DFT results

We ran SevenNet-0 (machine-learned potential) on HfZrSiGeO8 (I-4m2, No. 119) and found that its minimum optical phonon frequency ω_min at the Γ point (imaginary modes negative) is 119.5 1/cm.